Simulation summary

When the aqueous cleavage of the Ge-H bond of Ge(GeH3)F2-H (a cluster model of germanium) by F⁻ (3 further explicit waters, etchant at 1 mol/L, associative path) is calculated with ωB97M-V/SMD//B3LYP-D4 (remark: this method missed its lab check; ωB97M-V's barriers for Ge and SiGe are far above those from measured etch rates), the gas-phase electronic contribution to the activation free energy at 25 °C is 71.6 kJ mol⁻¹, the ΔΔG‡_solv (continuum model, 25 °C) is 7.0 kJ mol⁻¹, the zero-point vibrational energy (ZPVE) contribution to the Gibbs energy of activation at 25 °C is -0.7 kJ mol⁻¹, the thermal enthalpy component of the free energy barrier at 25 °C is -6.2 kJ mol⁻¹ and the activation entropy term −TΔS‡ at 25 °C is 70.8 kJ mol⁻¹. We ran ωB97M-V/SMD//B3LYP-D4 on the aqueous cleavage of the Si-Ge bond of SiH2(GeH3)-GeH3 (a cluster model of SiGe) by HCl (3 further explicit waters, etchant at 1 mol/L, its parts already together, direct path with no adduct) (remark: this method missed its lab check; rough, as its top isn't a saddle; ωB97M-V's barriers for Ge and SiGe are far above those from measured etch rates) and found that its gas-phase electronic contribution to the activation free energy at 25 °C is 81.2 kJ mol⁻¹, its ΔΔG‡_solv (continuum model, 25 °C) is 2.4 kJ mol⁻¹, its zero-point vibrational energy (ZPVE) contribution to the Gibbs energy of activation at 25 °C is -10.1 kJ mol⁻¹, its thermal enthalpy component of the free energy barrier at 25 °C is 9.1 kJ mol⁻¹ and its activation entropy term −TΔS‡ at 25 °C is 28.6 kJ mol⁻¹. When neutral aqueous hydrolysis of Si(OH)3–OSi(OH)3 (a cluster mimicking SiO2) at the Si–O bond (associative pathway in pure water, 4 extra explicit H2O) is calculated with ωB97M-V/SMD//B3LYP-D4 (remark: this method missed its lab check), the gas-phase electronic contribution to the activation free energy at 25 °C is -9.4 kJ mol⁻¹, the ΔΔG‡_solv (continuum model, 25 °C) is 2.7 kJ mol⁻¹, the zero-point vibrational energy (ZPVE) contribution to the Gibbs energy of activation at 25 °C is 22.2 kJ mol⁻¹, the thermal enthalpy component of the free energy barrier at 25 °C is -9.5 kJ mol⁻¹ and the activation entropy term −TΔS‡ at 25 °C is 72.1 kJ mol⁻¹. We ran ωB97M-V/SMD//B3LYP-D4 on the aqueous cleavage of the Si-O bond of Si(CH3)(OH)2-OSiH3 (a cluster model of a low-k organosilicate) by F⁻ (3 further explicit waters, etchant at 1 mol/L, associative path) (remark: this method missed its lab check) and found that its gas-phase electronic contribution to the activation free energy at 25 °C is -93.1 kJ mol⁻¹, its ΔΔG‡_solv (continuum model, 25 °C) is 77.7 kJ mol⁻¹, its zero-point vibrational energy (ZPVE) contribution to the Gibbs energy of activation at 25 °C is 17.0 kJ mol⁻¹, its thermal enthalpy component of the free energy barrier at 25 °C is -6.4 kJ mol⁻¹ and its activation entropy term −TΔS‡ at 25 °C is 68.9 kJ mol⁻¹.